First-principles data

Within HSE06, Tl2SeBr2Cl4 in I4/mmm, No. 139 is found to have a calculated least direct gap of 2.93 eV, a calculated band gap with spin-orbit coupling of 2.56 eV and a calculated least direct gap with spin-orbit coupling of 2.89 eV.

Within r2SCAN+rVV10, Sr4SbNTe in Cmcm, No. 63 is found to have an electrons per atom (filled shells, Sb 5s) of 1.8, a band centre from the valence band top (filled shells, Sb 5s) of -8.33 eV, an electrons per atom (filled shells, Sb 5p) of 5.0, a band centre from the valence band top (filled shells, Sb 5p) of -1.43 eV, an electrons per atom (filled shells, N 2p) of 4.9 and a band centre from the valence band top (filled shells, N 2p) of -1.24 eV.

Within r2SCAN, Y2Si in P-62m is found to have a mean interband ε2 from 800 to 2500 nm of 12.

Li2MnSiS4 in I-4, No. 82 was studied in r2SCAN, where its field gradient Vzz (S) equals 11.3 ×10²¹ V/m², its field gradient's asymmetry (S) equals 0.32, its quadrupole coupling size (S) equals 18.9 MHz and its highest NQR line (S) equals 9.60 MHz.